Calculated properties

Calculations on LaSi2 (I41/amd) (0.2 at.% excess Si) with r²SCAN + dilute-defect thermodynamics (remark: this method missed its lab check on diffusion in compounds; a lower path may exist) yield an effective diffusion activation energy, La vacancy mechanism, c direction, 300 °C, including vacancy formation and migration of 3.32 eV, an effective Ea of diffusion by the divacancy mechanism at 300 °C, c direction, sum of formation and migration energies of 2.97 eV, an effective activation energy of La interstitial diffusion along the c axis at 300 °C (formation + migration) of 9.17 eV and an effective activation energy of Si interstitial diffusion along the c axis at 300 °C (formation + migration) of 2.92 eV.